Calculated properties

Crystal  Symmetry  System  Method  Remark  Result
β-Ga₂O₃  C2/m, no. 12  C–vacancy complex (C_O–Vac_O), in its lowest form at each charge  DFT (r2SCAN)  not checked against measurements  relaxation volume ΔV_rel of the +2 charge state, Fermi energy at the valence band edge 7.1 Å³; relaxation volume in charge state +2 with the Fermi level at the conduction band minimum 21.5 Å³; biaxial strain coefficient of the formation energy ((001) plane, tensile strain positive) in charge state +2, Fermi energy at the valence-band maximum -210 meV/%; dE^f/dε under [100] uniaxial tension, charge state +2, EF = EV -64 meV/%
4H-SiC  P63mc  B on Si's site, in its lowest form at each charge  DFT (r2SCAN)  not checked against measurements  relaxation volume ΔV_rel of the -1 charge state, Fermi energy at the valence band edge -6.2 Å³; relaxation volume in charge state -1 with the Fermi level at the conduction band minimum -6.5 Å³; biaxial strain coefficient of the formation energy ((001) plane, tensile strain positive) in charge state -1, Fermi energy at the valence-band maximum 196 meV/%; dE^f/dε under [100] uniaxial tension, charge state -1, EF = EV 79 meV/%
Cu2O  Pn-3m  interstitial Sn, in the lowest form on its migration path  DFT-PBEsol  a rival form or path lies close; not checked against measurements  relaxation volume ΔV_rel of the +2 charge state, Fermi energy at the valence band edge 18.9 Å³; relaxation volume in charge state +2 with the Fermi level at the conduction band minimum 24.7 Å³
α-Al2O3  R-3c  Cl on O's site next to a vacancy of O, in the lowest form on its migration path  DFT (r2SCAN)  a rival form or path lies close; a doubtful electronic state; not checked against measurements  relaxation volume ΔV_rel of the +1 charge state, Fermi energy at the valence band edge 9.9 Å³; relaxation volume in charge state +1 with the Fermi level at the conduction band minimum 17.8 Å³
Mo  Im-3m  Si on Mo's site  RPBE  the same calculation in PBEsol missed its lab check  Ω_rel -3.5 Å³; rate of change of formation energy with (110) in-plane biaxial tensile strain 60 meV/%; slope of defect formation energy vs. axial tensile strain, uniaxial stress in the [100] direction 27 meV/%
AlNi  Pm-3m, no. 221  bound S–vacancy pair, with the vacancy on the Al site,, S next to 8 Ni and 6 Al  DFT (r2SCAN)  rough, from a coarse k-mesh  Ω_rel 1.0 Å³
monoclinic HfO₂  -  Li dopant on a Hf site, in its lowest form at each charge  DD-r2SCAN  not checked against measurements  relaxation volume ΔV_rel of the -3 charge state, Fermi energy at the valence band edge 7.7 Å³; relaxation volume in charge state -3 with the Fermi level at the conduction band minimum 3.9 Å³; biaxial strain coefficient of the formation energy ((001) plane, tensile strain positive) in charge state -3, Fermi energy at the valence-band maximum -145 meV/%; dE^f/dε under [100] uniaxial tension, charge state -3, EF = EV -161 meV/%
theta-TaN  -  In dopant on a Ta site  RPBE  not checked against measurements  Ω_rel 5.1 Å³; rate of change of formation energy with (001) in-plane biaxial tensile strain -133 meV/%; slope of defect formation energy vs. axial tensile strain, uniaxial stress in the [100] direction -47 meV/%